## trigonal ordered Mg$_{0.5}$Zn$_{0.5}$O (P3m1, No. 156), neutral vacant Mg site (site 1 of 3), supercell of 36 atoms
GGA-PBEsol results
remark: doubtful: the moment doesn't fit the electron count, so bands are partly filled on this k-mesh
net spin moment of the cell: 1.745 μB
largest spin moment on one atom: 0.370 μB

## HfZrS3Se (P3m1), P substituting for Se, 1 in 4
HSEsol results
remark: doubtful
net spin moment of the cell: 0.000 μB
largest spin moment on one atom: 0.000 μB

## rhombohedral Sb2 Se1 Te2 (R3m, No. 160), Ti at the Sb position (next to 3 Se and 3 Te), site fraction 1/14
PBE0 results
net spin moment of the cell: 0.998 μB
largest spin moment on one atom: 0.918 μB

## trigonal Al1 In5 N6 (P3m1, No. 156), neutral vacant In site (site 2 of 5), supercell of 36 atoms
r²SCAN results
net spin moment of the cell: 2.999 μB

## monoclinic ordered Sn$_{0.125}$Si$_{0.375}$Ge$_{0.5}$ (Cm, No. 8), neutral vacant Ge site (site 6 of 8), supercell of 48 atoms
vdW-DF-cx results
remark: doubtful: the moment doesn't fit the electron count, so bands are partly filled on this k-mesh
net spin moment of the cell: 0.935 μB
largest spin moment on one atom: 0.157 μB

## rhombohedral Cl1 Mg2 P1 (R3m, No. 160), Se at the Cl position, at a (0001) biaxial strain of +1.2% (ordered structure's axes), site fraction 1/7
GGA-PBEsol results
remark: doubtful
net spin moment of the cell: 0.000 μB
largest spin moment on one atom: 0.000 μB

## orthorhombic ordered Hf$_{0.25}$Zr$_{0.25}$Ti$_{0.5}$O$_{2}$ (Cmm2, No. 35), vanadium at the Ti position (site 1 of 2), 12.5% V-doped
PBEsol+U results
net spin moment of the cell: 0.999 μB
largest spin moment on one atom: 1.004 μB

## orthorhombic ordered In$_{0.5}$Al$_{0.5}$P$_{0.75}$As$_{0.25}$ (Amm2, No. 38), neutral vacant Al site (next to 2 As and 2 P), supercell of 32 atoms
LDA results
remark: doubtful: the moment doesn't fit the electron count, so bands are partly filled on this k-mesh
net spin moment of the cell: 0.761 μB
largest spin moment on one atom: 0.141 μB